First-principles data

- Mo4TcSiB2 (I4/mcm, #140), spin-orbit: if heavy: r2SCAN meta-GGA Allen-Dynes logarithmic average frequency ω_ln (r2SCAN, any SOC correction included) 19.8 meV, clean-limit λ_L (r2SCAN, SOC-corrected where applicable) 63 nm, ξ_0 (clean limit, r2SCAN + any SOC correction) 15 nm, relative width of the superconducting gap distribution on the Fermi surface in r2SCAN, with any spin-orbit coupling correction 21 %, r2SCAN λ⟨ω²⟩ with spin-orbit correction where applied 684 meV²
- Au5CdSi (P4/mmm): r2SCAN meta-GGA formation enthalpy -0.09 eV per atom
- LiCuO2 (C2/m, #12), temperature: 300: r²SCAN+U κ_L along c at room temperature (r2SCAN+U, phonon BTE) 6.16 W m-1 K-1
- CuAsTe2 (Pnma, #62), temperature: 600, bands: hse06, carriers: holes, doping: 19: AMSET without the carriers' screening of phonons (r²SCAN's bands fitted to HSE06's, with spin-orbit coupling) relative contribution of polar optical phonons to hole scattering in the pure crystal at 600 K 72 %, hole POP scattering rate at 600 K (undoped crystal) 82.2 per ps, p-type Seebeck coefficient S (10¹⁹ cm⁻³, 600 K, AMSET) 433 μV K⁻¹
- double perovskite barium magnesium tungstate (Fm-3m, #225), gap: HSE06, wavelength: 193, period: 100, width: 30, height: 150: r²SCAN with the gap of HSE06, with independent particles refractive index n of the film at 193 nm 1.83, 193 nm k value of the film 1.38
- MgZnS2 (I-42d, #122), (101) facet: r2SCAN meta-GGA surface energy σ 0.80 J/m^2
- K3LiMg2Ge2O8 (Pca2_1, #29): r²SCAN+rVV10 modulus of elasticity in shear 32 GPa, Young's modulus E 80 GPa
- NiMn4O5 (R-3m, #166): r²SCAN+U bulk modulus B 170 GPa
- LiAg2SbS4 (I-42m, #121): r2SCAN meta-GGA bulk modulus B 42 GPa
- technetium (P6_3/mmc, #194), (10-11) facet: r2SCAN meta-GGA surface energy σ 2.94 J/m^2
- Cu2CdSiSe4 (I-42m): r2SCAN meta-GGA volume per atom 22.4 Å³/atom
- calcium metagermanate garnet: r2SCAN meta-GGA formation enthalpy -2.54 eV per atom [experiment: CaGeO3 (triclinic, P-1): formation enthalpy = -1285.3 kJ/mol (298 K)]
- ZnAlON (Pmc2_1, #26): r²SCANh formation enthalpy -1.72 eV per atom
- NaAsP2O7 (P1, #1): HSE06, on the structure from r²SCAN, of the electrons alone, at long wavelengths birefringence Δn calculated with HSE06 0.091, refractive index n (HSE06) 1.697
- Zn2SnSeSCl4 (Pmm2, #25): r²SCAN+rVV10 with independent particles and HSE06's gap, where absorption reaches 1 per μm (remark: by direct transitions alone, 0.58 eV above the indirect gap) E(α = 1 μm⁻¹) 2.42 eV
- HoScZn (Pnma, #62), (210) facet: DFT (PBEsol) surface energy σ 1.32 J/m^2
- HfTi2B6 (P6/mmm, #191): r2SCAN meta-GGA formation enthalpy -1.10 eV per atom
- In2SnSe3 (P-3m1): r²SCAN+rVV10 bulk modulus B 58 GPa
- Y5Si2Sb2 (Cmce, #64): r2SCAN meta-GGA hyperbolic bandwidth 0.00 eV, chroma C* 7, CIE L* 72, red–green coordinate a* 1, CIELAB b* 7, lowest plasma energy ħω_p over all polarisations 1.42 eV
- Cs2Rb4O (I4_1/acd, #142), wavelength: 633, thickness: 10: DFT (PBEsol) lowest plasma energy ħω_p over all polarisations 2.03 eV, intermediate-to-maximum principal plasma frequency ratio 1, width of the transparency window above the lowest plasmon 9.07 eV, R at 633 nm 59 %, −ε_1/ε_2 at 633 nm 1.54, CIE L* 72
- LiMgTi2TaC2O3 (P3m1, #156): r2SCAN meta-GGA formation enthalpy -2.06 eV per atom
- Zn3WN4 (P-43m, #215), temperature: 300: HSE06 hybrid DFT maximum directional lattice thermal conductivity κ_lat at room temperature (BTE with HSE06 force constants) 39.81 W m-1 K-1, orientation-averaged phonon thermal conductivity at room temperature excluding phonon-isotope scattering (BTE with the HSE06 hybrid functional) 45.52 W m-1 K-1, τ_4ph⁻¹/τ_tot⁻¹ for heat-carrying phonons at room temperature (HSE06, Boltzmann equation) 7.3 %, phonon mean free path at which the normalized cumulative κ_L reaches 0.5 (BTE with HSE06, T = 300 K) 136.2 nm, phonon thermal conductivity along a at room temperature from the BTE with HSE06 force constants 39.81 W m-1 K-1, lattice thermal conductivity along the b axis at room temperature from the Boltzmann transport equation with HSE06 39.81 W m-1 K-1
- BaCuZn2 (R-3m, #166): DFT (PBEsol) formation enthalpy -0.14 eV per atom
- HfZrCu (Fmmm), (010) surface: r2SCAN meta-GGA surface energy σ 1.93 J/m^2
- Ca12Al8Sb15As (Pm, #6), (010) facet: r2SCAN meta-GGA surface energy σ 0.64 J/m^2
- Ga2AlN3 (P3m1, #156), temperature: 300: Boltzmann equation in PET-MAD, on a structure that the potential relaxed and DFT didn't average κ_L at room temperature (MLIP, BTE) 121.11 W m-1 K-1, largest principal value of the lattice thermal conductivity tensor at room temperature (machine learning interatomic potential, phonon BTE) 141.31 W m-1 K-1, phonon thermal conductivity κ_ph in the direction where it is lowest, from the Boltzmann equation with an ML potential at room temperature 80.70 W m-1 K-1, max/min LTC anisotropy at room temperature (MLIP-BTE) 1.75, directionally averaged lattice thermal conductivity κ_L of the isotopically pure crystal at room temperature from the phonon BTE with an ML potential 138.43 W m-1 K-1, mode-averaged relative phonon linewidth ⟨Γ/ω⟩ (MLFF + BTE, 300 K) 0.20 %
- Sb3AsS6 (Pmc2_1, #26): DD-r²SCANH with spin-orbit coupling DD-r2SCANH minimum direct gap minus fundamental gap 0.00 eV
- Cs4BiSb3 (P-1, #2): r2SCAN meta-GGA formation enthalpy -0.60 eV per atom
- aluminum arsenate (I-4, #82): r2SCAN meta-GGA mass density 2.82 g/cm^3, formation energy ΔE_cp relative to the most competing phases 13 meV/atom, E_coh per atom 5.13 eV per atom [experiment: AlAsO4 (trigonal, P3121): density = 3.25 g/cm³ (298 K)]
- Zr2Co (I4/mcm): r2SCAN meta-GGA mass density 7.18 g/cm^3, formation energy ΔE_cp relative to the most competing phases 46 meV/atom, E_coh per atom 5.54 eV per atom, electronic density of states at the Fermi level N(E_F) 0.85 per eV per atom
- HgGe5Si2As2 (I-4m2, #119): r2SCAN meta-GGA calculated bandgap energy 0.00 eV
- Sr2ZnTaO6 (R-3, #148), (01-12) facet: r²SCAN+D3 surface energy σ 1.05 J/m^2